Computed values

Within PBEsol (partly with r2SCAN force constants) + Boltzmann transport (3- and 4-phonon and isotope scattering), wurtzite AlN in P63mc (300 K, relaxation-time approximation) is found to have a phonon mean free path at 10% cumulative thermal conductivity of 42 nm, a phonon mean free path at 50% cumulative thermal conductivity of 270 nm and a phonon mean free path at 90% cumulative thermal conductivity of 3700 nm.

zinc-blende SiC (300 K, relaxation-time approximation) was studied in PBEsol (partly with r2SCAN force constants) + Boltzmann transport (3- and 4-phonon and isotope scattering), where its phonon mean free path at 10% cumulative thermal conductivity equals 77 nm, its phonon mean free path at 50% cumulative thermal conductivity equals 570 nm and its phonon mean free path at 90% cumulative thermal conductivity equals 13000 nm.

Within PBEsol (partly with r2SCAN force constants) + Boltzmann transport (3- and 4-phonon and isotope scattering), zinc-blende AlP in F-43m, No. 216 (300 K, relaxation-time approximation) is found to have a phonon mean free path at 10% cumulative thermal conductivity of 32 nm, a phonon mean free path at 50% cumulative thermal conductivity of 290 nm and a phonon mean free path at 90% cumulative thermal conductivity of 2500 nm.